Computed values

Fe2RuB3 [R32]; HSE06; density of states within about 0.4 eV of the Fermi level 0.266 states/eV per atom; shear modulus (Hill average) 203.4 GPa; Young's modulus (Hill average) 506.1 GPa; highest zone-centre vibration of the computed cell 673.2 cm⁻¹; energy of mixing from RuB and FeB in the P-6m2 structure 47.94 meV/atom; Poisson's ratio (Hill average) 0.244
MnNi3S4 [P-43m, #215], substitutional Sb on the Mn site (Sb_Mn), 1 in every 4 substituted; PBEsol; density of states within about 0.4 eV of the Fermi level 0.721 states/eV per atom